DFT results

[AM05] Pt2CuAl (space group I-4m2) (remark: doubtful): mean Fermi velocity = 6.599 10⁵ m/s
[optB86b-vdW] L12 PdCu3 (space group Pm-3m), +0.8% biaxial strain in the (001) plane (remark: doubtful): mean Fermi velocity = 6.924 10⁵ m/s
[GGA-PBE] WNb (space group Pm-3m) (remark: doubtful): mean Fermi velocity = 7.939 10⁵ m/s
[r²SCAN] Al (space group Fm-3m) (remark: doubtful): mean Fermi velocity = 15.24 10⁵ m/s
[GGA-PBEsol] CsCl-type IrAl, under biaxial strain of -1.5% in the (001) plane, other dimensions fixed (remark: doubtful): mean Fermi velocity = 3.800 10⁵ m/s
[r²SCAN] nickeline (NiAs) (space group P63/mmc) (remark: doubtful): mean Fermi velocity = 5.925 10⁵ m/s
[LDA] B2 PdCu (space group Pm-3m), (110) plane strained biaxially by -1.5%: mean Fermi velocity = 3.783 10⁵ m/s
[LDA] HfTaN2 (space group P-6m2) (remark: doubtful): mean Fermi velocity = 5.029 10⁵ m/s